Calculations on Hg2ZnTe3 (space group C2, No. 5) with DFT-PBEsol yield a volume of 28.5 Å³/atom. Calculations on TaWS4 (space group P-6m2, No. 187) with MACE-MPA-0 (machine-learned potential) (remark: doubtful: it includes the strain energy of another functional's geometry) yield a formation energy of -0.89 eV/atom. With DFT (LDA), we obtain for an ultrathin sheet of ordered GaTe0.5Se0.5 (both in-plane lattice constants changed by +2%) (remark: doubtful) an ionization potential of 5.92 eV. With DFT-PBE, we obtain for Mn3Pd4NiGe2 (space group R-3m) a largest spin moment on one atom of 3.900 μB. Calculations on MgZnGeSb2 (space group P-6m2) with DFT (r2SCAN) yield a volume of 26.4 Å³/atom. With PBE+D3(BJ), we obtain for ordered WSe1.25Te0.75 (space group P3m1, No. 156) (-1.5% strain applied along the [1-100] axis) a lattice constant c of 26.37 Å, a density of 9.869 g/cm³, a mean distance to the nearest neighbour of 2.577 Å, a shortest distance from W to its first shell of neighbours of 2.532 Å, a longest distance from W to its first shell of neighbours of 2.714 Å and a mean transverse strain of 0.252 %. Calculations on PdPtGe2 (space group Pmn21) with MACE-MPA-0 (machine-learned potential) yield a volume of 16.6 Å³/atom. With PET-MAD-S 1.6 (machine-learned potential), we obtain for Ga2BP3 (space group Imm2, No. 44) a bulk modulus of 100 GPa.